* 3C-SiC [F-43m], neutral H interstitial, 54-atom cell, C-rich: PET-OMAD-S (machine-learned potential) E_f 1.58 eV
* 2H-AlP, neutral oxygen interstitial defect, P-rich case, periodic cell with 48 atoms: DFT-PBEsol E_f -1.83 eV
* Ga5AlPAs5 [Pm], neutral aluminum antisite on the gallium site (site 2 of 5), 24-atom supercell, referenced to the pure elements: MACE-MPA-0 (machine-learned potential) E_f -0.29 eV
* ScNbO4 [P21], neutral O vacancy (next to 1 Nb), 24-atom cell, from the pure elements: DFT-PBE E_f 5.10 eV
* ThRhSi3 [I4mm], neutral vacancy on the silicon sublattice (5-fold site), 25-atom supercell, referenced to the pure elements: r2SCAN+SOC (remark: doubtful: it includes the strain energy of another functional's geometry) E_f 1.65 eV
* MgZn2Se3 [P3m1], neutral Mg vacancy, 24-atom cell, from the pure elements: DFT (r2SCAN) E_f 5.15 eV
* Ge2SiN4 [Pm], neutral vacancy on the germanium sublattice (site 4 of 4), 28-atom supercell, referenced to the pure elements: r2SCAN+D3(BJ) (remark: doubtful: it includes the strain energy of another functional's geometry) E_f 9.28 eV
* MgCd2S2Se [Cm], neutral Mg interstitial, under -2.4% of biaxial strain in the (11-20) plane (on the ordered crystal's own axes), 24-atom cell, from the pure elements: DFT-PBEsol E_f 1.40 eV
* TiSi3O8 [Cmmm], neutral titanium antisite on the silicon site (site 2 of 2), 24-atom supercell, referenced to the pure elements: DFT (r2SCAN) (remark: doubtful: it includes the strain energy of another functional's geometry) E_f -0.85 eV
* RhCo [R-3m], neutral cobalt antisite on the rhodium site, Rh-rich case, periodic cell with 32 atoms: RPBE (remark: doubtful: it includes the strain energy of another functional's geometry) E_f -0.25 eV
* Mg2Ni3P [R-3m], neutral P-on-Mg antisite, 24-atom cell, from the pure elements: PET-OMAD-S (machine-learned potential) E_f 0.75 eV
* MgZn2O3 [Cm], neutral vacancy on the magnesium sublattice (site 1 of 2), 36-atom supercell, referenced to the pure elements: DFT (r2SCAN) E_f 8.86 eV
* Mg3AsSb [Pmm2], neutral magnesium self-interstitial, 30-atom supercell, referenced to the pure elements: PET-OMat-S (machine-learned potential) E_f 0.40 eV
* TaSn4S10 [P-3m1], neutral vacancy on the tin sublattice (site 2 of 2), 45-atom supercell, referenced to the pure elements: rVV10 E_f 5.59 eV
* CuAu-I-type Ga2SbAs, neutral vacancy on the antimony sublattice, 32-atom supercell, referenced to the pure elements: DFT-PBE E_f 2.32 eV
* YScSi2O7 [C2/m], neutral vacancy on the oxygen sublattice (site 5 of 5), 44-atom supercell, referenced to the pure elements: DFT (r2SCAN) E_f 6.23 eV